Calculated properties

A surface C atom (bonded to 3 H, and to Si of the adsorbate; 2.0 Å below the adsorbate-free surface's top heavy atom) beside reacted SiF2 (turned into CH3F2Si (with CH3 from the slab, on Si)) on α-cristobalite SiO2 (101) with a trimethylsiloxy grafting density of 2.4 nm⁻² and a surface OH density of 2.4 nm⁻² (surface concentration Γ = 0.61 nm⁻²) was studied in r2SCAN on r2SCAN+rVV10 geometries (remark: one of several forms of this termination; other products may be lower), where its ground-state partial charge on C from Bader analysis equals -0.79 e and its final-state partial charge on C from Bader analysis, including the charge of the core hole equals -1.46 e.

Within r2SCAN on r2SCAN+rVV10 geometries, a C atom (bonded to 3 F and C; one of 2 alike) of intact adsorbed hexafluoroacetylacetone (enol) on p(2×2) asymmetric-dimer reconstruction of clean Ge(100) (surface concentration Γ = 0.78 nm⁻²) (remark: less sure, as electrons probably drifted into a level that the hole pulls down) is found to have a final-state partial charge on C from Bader analysis, including the charge of the core hole of 0.83 e and a gain in QTAIM electron population of the adsorbate due to the core hole (exaggerates the charge transfer) of 0.27.

Within r2SCAN on r2SCAN+rVV10 geometries, a C atom (in C5H5; bonded to H and 2 C, and to Ir of the surface; one of 5 alike) of reacted MgCp2 (split into C5H5Mg (on Ir) and C5H5 (on Ir)) on bare Ir(111) (coverage 0.98 per nm²) (remark: other products may be lower) is found to have a ground-state partial charge on C from Bader analysis of -0.11 e, a final-state partial charge on C from Bader analysis, including the charge of the core hole of -1.15 e, a gain in QTAIM electron population of the adsorbate due to the core hole (exaggerates the charge transfer) of 0.86 and an initial-state ΔBE(C 1s) range across like atoms (max − min) of 0.43 eV.

Within r2SCAN on r2SCAN+rVV10 geometries, a C atom (bonded to H and 2 C, and to 3 Mo of the surface) of intact adsorbed MgCp2 on Mo(110) (clean surface) (surface concentration Γ = 0.89 nm⁻²) (remark: partly dissociated, with a bond stretched by over 18%) is found to have a ground-state partial charge on C from Bader analysis of -0.35 e, a final-state partial charge on C from Bader analysis, including the charge of the core hole of -1.20 e and a gain in QTAIM electron population of the adsorbate due to the core hole (exaggerates the charge transfer) of 0.80.

Within r2SCAN on r2SCAN+rVV10 geometries, a C atom (in C4H13N2OSn; bonded to 3 H and N; C-N 1.48 Å; one of 2 alike) of the adsorbed product of the step O-Sn(NMe2)3* + H2O → O-Sn(NMe2)2(OH)* + HNMe2 (earlier: Sn(NMe2)4 binds at O-H and loses NMe2 as HNMe2) on amorphous InGaZnO4 with a surface OH density of 6.9 nm⁻² (surface concentration Γ = 0.86 nm⁻²) (remark: one small patch, and a learned potential made the glass; the surface is metastable, as it has a lower form; the product may have lower forms) is found to have a ground-state partial charge on C from Bader analysis of 0.30 e, a final-state partial charge on C from Bader analysis, including the charge of the core hole of -0.80 e, a gain in QTAIM electron population of the adsorbate due to the core hole (exaggerates the charge transfer) of 0.16 and an initial-state ΔBE(C 1s) range across like atoms (max − min) of 0.13 eV.

A C atom (in C12H9Co2O6; bonded to O and Co; C-O 1.23 Å, C-Co 1.66 Å) of reacted dicobalt hexacarbonyl tert-butylacetylene (split into C12H9Co2O6 (on N and Si) and H (on N)) on β-Si3N4 (0001) surface without adsorbates (surface concentration Γ = 0.67 nm⁻²) was studied in r2SCAN on r2SCAN+rVV10 geometries (remark: the surface is metastable, as it has a lower form; other products may be lower), where its ground-state partial charge on C from Bader analysis equals 0.71 e.

A C atom (in C2H3O2; bonded to 3 H and C) of reacted acetic acid (split into C2H3O2 (on Al) and H (on O)) on clean α-Al2O3(1-102) surface (surface concentration Γ = 0.82 nm⁻²) was studied in r2SCAN on r2SCAN+rVV10 geometries (remark: other products may be lower), where its ground-state partial charge on C from Bader analysis equals -0.04 e, its final-state partial charge on C from Bader analysis, including the charge of the core hole equals -1.09 e and its gain in QTAIM electron population of the adsorbate due to the core hole (exaggerates the charge transfer) equals 0.10.

Al on Si's site next to P on Si's site in 4H-SiC (space group P63mc) (4H polytype, charge 0, on the Si site with 4 C at 1.88 to 1.89 Å) was studied in r2SCAN, where its QTAIM charge of a single C atom 1.1 Å away from the defect centre equals -2.55 e, its average Bader charge of 2 C atoms 2.4 Å from the defect center equals -2.47 e, its average Bader charge of 2 C atoms 2.5 Å from the defect center equals -2.78 e, its average Bader charge of 4 Si atoms 2.7 Å from the defect center equals 2.74 e, its QTAIM charge of a single C atom 3.2 Å away from the defect centre equals -2.49 e and its QTAIM charge of a single C atom 3.3 Å away from the defect centre equals -2.78 e.

A C atom (bonded to H and 2 C, and to 2 Co of the surface) of intact adsorbed CoCp2 on Co(0001) (clean surface) (surface concentration Γ = 1.19 nm⁻²) was studied in r2SCAN on r2SCAN+rVV10 geometries (remark: partly dissociated, with a bond stretched by over 18%; at best metastable, as a reacted form is lower), where its ground-state partial charge on C from Bader analysis equals -0.25 e, its final-state partial charge on C from Bader analysis, including the charge of the core hole equals -1.23 e and its gain in QTAIM electron population of the adsorbate due to the core hole (exaggerates the charge transfer) equals 0.79.

Within r2SCAN on r2SCAN+rVV10 geometries, a C atom (in C9H17N2Zr; bonded to H, 2 C and Zr; one of 5 alike) of the adsorbed product of the step O-H* + ZrCp(NMe2)3 → O-Zr(C5H5)(NMe2)2* + HNMe2 on surface-hydroxylated m-HfO2(-111) (2.3 OH_t and 2.3 OH_br per nm²) (surface concentration Γ = 0.76 nm⁻²) (remark: the product may have lower forms) is found to have a ground-state partial charge on C from Bader analysis of -0.18 e, a final-state partial charge on C from Bader analysis, including the charge of the core hole of -1.29 e, a gain in QTAIM electron population of the adsorbate due to the core hole (exaggerates the charge transfer) of 0.19 and an initial-state ΔBE(C 1s) range across like atoms (max − min) of 0.11 eV.

Within r2SCAN on r2SCAN+rVV10 geometries, a C atom (in C6H18N3Ti; bonded to 3 H and N; one of 6 alike) of the adsorbed product of the step O-H* + Ti(NMe2)4 → O-Ti(NMe2)3* + HNMe2 on hydroxylated β-Ga2O3(010), with 5.8 terminal OH and 5.8 bridging OH per nm² (coverage 0.73 per nm²) (remark: the product may have lower forms) is found to have a ground-state partial charge on C from Bader analysis of 0.40 e, a final-state partial charge on C from Bader analysis, including the charge of the core hole of -0.77 e, a gain in QTAIM electron population of the adsorbate due to the core hole (exaggerates the charge transfer) of 0.14 and an initial-state ΔBE(C 1s) range across like atoms (max − min) of 0.69 eV.

A C atom (bonded to O and Mo, and to La of the surface) of intact adsorbed Mo(CO)6 on bare hexagonal La2O3(0001) (coverage 0.83 per nm²) was studied in r2SCAN on r2SCAN+rVV10 geometries (remark: a bond of the surface opens), where its ground-state partial charge on C from Bader analysis equals 0.72 e.

A nearest-neighbor C_O–Ga_Zr pair in monoclinic zirconium(IV) oxide (space group #14) (charge +3, on the O site with 3 Zr at 2.05 to 2.16 Å, atom: C with 2 O at 1.28 Å and 1 Ga at 1.92 Å, part of the defect) was studied in r2SCAN, where its ground-state q_Bader(C) equals 1.30 e.

Within r2SCAN on r2SCAN+rVV10 geometries, a C atom (in C4H10AlO; bonded to H, O and 2 C) of the adsorbed product of the step AlMe2(OiPr) → AlMe(OiPr)* + Me* on Al(111) (clean surface) (surface concentration Γ = 0.91 nm⁻²) (remark: the product may have lower forms) is found to have a ground-state partial charge on C from Bader analysis of 0.51 e, a final-state partial charge on C from Bader analysis, including the charge of the core hole of -0.61 e and a gain in QTAIM electron population of the adsorbate due to the core hole (exaggerates the charge transfer) of 0.77.

Within r2SCAN on r2SCAN+rVV10 geometries, a C atom (in C5HF4O2; bonded to 2 F and C; one of 2 alike) of reacted hexafluoroacetylacetone (enol) (split into C5HF4O2 (on Ti), 2 × F (on Ti) and H (on Ti)) on bare Ti(0001) (coverage 0.84 per nm²) (remark: other products may be lower) is found to have a ground-state partial charge on C from Bader analysis of 1.05 e, a final-state partial charge on C from Bader analysis, including the charge of the core hole of 0.21 e, a gain in QTAIM electron population of the adsorbate due to the core hole (exaggerates the charge transfer) of 0.69 and an initial-state ΔBE(C 1s) range across like atoms (max − min) of 0.18 eV.